crystal & case & functional & remark & result \\
\hline
amorphous Ga-Zn oxide (Ga:Zn = 5:1) & O atom (neighbours Ga at 1.84 Å (which has 4 O), Ga at 1.88 Å (5 O), Ga at 1.94 Å (4 O)), defect-free, quenched sample 1, 1 eV broadening, energy scale calibrated to ZnO's measured peak & r2SCAN with a full core hole & not checked against measurements; a learned potential made the glass & O K-edge XAS peak cross-section (1st of 3 peaks) 1.32 Mb; O K-edge XANES peak height (absolute cross section, 2nd of 3 peaks) 0.95 Mb; O K-edge XANES intensity at the top of peak 3 of 3 (as a cross section) 0.93 Mb \\
amorphous indium gallium oxide with an atomic In:Ga ratio of 1:1 & O atom (neighbours In at 2.07 Å (which has 5 O), In at 2.09 Å (6 O), In at 2.09 Å (6 O)), melt-quench model no. 8, without defects, 1 eV smearing, energy calibration from the experimental ZnO peak position & LAK with a full core hole on r2SCAN geometries & not checked against measurements; a learned potential made the glass & O K-edge XAS peak cross-section (1st of 2 peaks) 0.99 Mb; O K-edge XANES peak height (absolute cross section, 2nd of 2 peaks) 0.71 Mb \\
amorphous indium gallium zinc oxide with an atomic ratio of In:Ga:Zn = 2:1:3 & O atom (of a hydroxyl; neighbours Ga at 1.98 Å (which has 4 O), Zn at 2.25 Å (5 O), In at 2.29 Å (6 O); H at 0.975 Å; 0.97 Å from the defect) at interstitial H (charge +1; as a hydroxyl; nearest metals Ga at 2.4 Å, Zn at 2.6 Å, Zn at 2.7 Å, In at 2.7 Å and Ga at 3.0 Å), broadened by 1 eV, energy scale aligned to the experimental peak of ZnO & r2SCAN with a full core hole & not checked against measurements; a learned potential made the glass & O K-edge XAS peak cross-section (1st of 2 peaks) 1.53 Mb; O K-edge XANES peak height (absolute cross section, 2nd of 2 peaks) 1.12 Mb \\
amorphous indium gallium oxide with an atomic In:Ga ratio of 2:1 & O atom (of a hydroxyl; neighbours Ga at 1.98 Å (which has 5 O), Ga at 2.10 Å (5 O), In at 2.14 Å (6 O); H at 1.005 Å; 1.01 Å from the defect) at interstitial H (charge +1; as a hydroxyl; nearest metals Ga at 2.5 Å, Ga at 2.6 Å, In at 2.7 Å, In at 2.8 Å and In at 2.9 Å), broadened by 1 eV, energy scale aligned to the experimental peak of ZnO & r2SCAN with half a core hole & not checked against measurements; a learned potential made the glass & O K-edge XAS peak cross-section (1st of 3 peaks) 0.81 Mb; O K-edge XANES peak height (absolute cross section, 2nd of 3 peaks) 1.05 Mb; O K-edge XANES intensity at the top of peak 3 of 3 (as a cross section) 1.48 Mb \\
amorphous indium gallium zinc oxide with an atomic ratio of In:Ga:Zn = 3:2:1 & O atom (neighbours Ga at 1.83 Å (which has 3 O), Ga at 1.88 Å (4 O), Zn at 2.01 Å (4 O); 1.74 Å from the defect) at an O vacancy (charge 0; the missing O was bonded to 1 In, 1 Ga and 1 Zn; nearest metals Zn at 2.1 Å, In at 2.3 Å, Ga at 2.5 Å, Ga at 2.6 Å and Zn at 3.2 Å), broadened by 1 eV, energy scale aligned to the experimental peak of ZnO & r2SCAN with a full core hole & not checked against measurements; a learned potential made the glass & O K-edge XAS peak cross-section (1st of 4 peaks) 0.82 Mb; O K-edge XANES peak height (absolute cross section, 2nd of 4 peaks) 1.02 Mb; O K-edge XANES intensity at the top of peak 3 of 4 (as a cross section) 0.59 Mb; maximum cross-section of the 4th of 4 peaks in the O K-edge absorption spectrum 0.51 Mb \\
melt-quenched amorphous InGaZnO₄ (quench rate 270 K/ps) & O atom (neighbours Ga at 1.99 Å (which has 5 O), In at 2.06 Å (4 O), In at 2.07 Å (5 O); 3.16 Å from the defect) at an O vacancy (charge 0; the missing O was bonded to 2 In, 1 Ga and 1 Zn; nearest metals Zn at 1.8 Å, In at 1.9 Å, In at 2.7 Å, Ga at 3.3 Å and Ga at 3.5 Å), broadened by 1 eV, energy scale aligned to the experimental peak of ZnO & LAK with a full core hole on r2SCAN geometries & not checked against measurements; a learned potential made the glass; includes a lasting rearrangement of the glass & O K-edge XAS peak cross-section (1st of 3 peaks) 0.95 Mb; O K-edge XANES peak height (absolute cross section, 2nd of 3 peaks) 0.71 Mb; O K-edge XANES intensity at the top of peak 3 of 3 (as a cross section) 0.58 Mb \\